DFT results

Boltzmann equation in PET-MAD, on a structure that the potential relaxed and DFT didn't predicts that CsGaSBr2 in Pca2_1 (temperature: 300) has a mean lattice thermal conductivity at 300 K by the Boltzmann equation in a learned potential of 0.31 W/(m K), a lattice thermal conductivity in its best direction at 300 K by the Boltzmann equation in a learned potential of 0.54 W/(m K), a lattice thermal conductivity in its worst direction at 300 K by the Boltzmann equation in a learned potential of 0.18 W/(m K), a ratio of the best direction's lattice thermal conductivity to the worst's at 300 K by the Boltzmann equation in a learned potential of 3.06, a mean lattice thermal conductivity with one isotope of each element at 300 K by the Boltzmann equation in a learned potential of 0.32 W/(m K) and a mean width of the phonons, as a share of their frequency, at 300 K by the Boltzmann equation in a learned potential of 5.5 %.